First-principles data

B2S3 in Cmc21 (+1% uniaxial strain along [100]) was studied in r2SCAN, where its lattice parameter a equals 9.678 Å, its cell parameter along the b axis equals 5.660 Å, its c-axis length equals 5.282 Å, its theoretical density equals 2.704 g/cm³, its ⟨dNN⟩ equals 1.900 Å and its minimum distance from B to its nearest neighbors equals 1.872 Å. When unstrained B2S3 (phase not stated) is measured, the density is 1.93 g/cm³.
B1 Bi5 Ga3 In1 in R3m, #160 was studied in PET-OMat-S (machine-learned potential), where its B0 equals 37 GPa.